Simulation summary

With r2SCAN+rVV10, we obtain for Ge(100)-p(2×2) + 6.3 S/nm², adsorbed on the bare buckled-dimer surface (simulation cell with a 1.28 nm² cross-section parallel to the surface) (remark: a rebuilt layer, which a real surface needn't reach; this method missed its lab check on level shifts) an E_vac(modified) − E_vac(unmodified), each relative to the potential deep in the slab of 0.79 eV.
With r2SCAN+rVV10, we obtain for restructured a-SiO2 with OH groups after adsorption of 1.4 HF molecules per nm² (simulation cell with a 1.45 nm² cross-section parallel to the surface) (remark: a rebuilt layer, which a real surface needn't reach; one patch of a glass that a learned potential made) an E_vac(modified) − E_vac(unmodified), each relative to the potential deep in the slab of 0.76 eV.